{"formula": "rhombohedral NiCu2Sn4", "sg": "R-3m", "xc": "PBEsol", "N(E) within ~0.2 eV of E_F [states/eV per atom]": 0.391, "Voigt–Reuss–Hill shear modulus [GPa]": 35.41, "VRH Young's modulus [GPa]": 94.08, "elastic stiffness coefficient c11 [GPa]": 135.3, "elastic stiffness coefficient c12 [GPa]": 78.88, "elastic stiffness coefficient c13 [GPa]": 63.75}
{"formula": "orthorhombic TiRhZn", "sg": "Cmcm", "xc": "rMS-RPBEl", "remark": "doubtful: it includes the strain energy of another functional's geometry", "ΔE_f [eV per atom]": -0.60}
{"formula": "tetragonal Pd2CuIn", "sg": "P4/mmm", "xc": "r²SCAN", "N(E) within ~0.4 eV of E_F [states/eV per atom]": 0.236}
{"formula": "monoclinic IrSiTe", "sg": "P21/c", "xc": "HSEsol", "calculated band gap [eV]": 1.59}
{"formula": "monoclinic HfNbNiSi2", "sg": "C2/m", "xc": "PBEsol", "compression modulus [GPa]": 194}
{"formula": "K2TeBr4", "sg": "I4/mmm", "xc": "PBEsol", "compression modulus [GPa]": 11}
{"formula": "Cs4RbCuSb2", "sg": "R-3m", "case": "(11-20) surface, 12.7 Å film", "xc": "PBEsol+D3", "remark": "doubtful: it includes the strain energy of another functional's geometry", "γ_surf [J/m^2]": 0.38}
{"formula": "tetragonal In2CdGeSe4", "sg": "I-42m", "xc": "rMS-RPBEl", "ΔE_f [eV per atom]": -0.28}
{"formula": "orthorhombic Mg4La2IrRh", "sg": "Amm2", "xc": "PET-OMAD-S (machine-learned potential)", "lowest optical-branch frequency at the BZ center (negative for an imaginary mode) [cm⁻¹]": 56.47}
{"formula": "half-Heusler ZrRuSb(110) surface", "case": "11.1 Å thick film", "xc": "r2SCAN+SOC", "calculated band gap [eV]": 0.00}
{"formula": "rhombohedral Sr2BiSbO6", "sg": "R3", "xc": "MACE-MPA-0+D3(BJ) (machine-learned potential)", "remark": "doubtful: the cell and its end members may not have kept one structure", "mixing energy relative to SrBiO3 and SrSbO3 in the R3 structure [meV atom⁻¹]": -133.0}
{"formula": "trigonal HfZrC", "sg": "P3m1", "xc": "PBEsol", "lowest optical-branch frequency at the BZ center (negative for an imaginary mode) [cm⁻¹]": 155.7}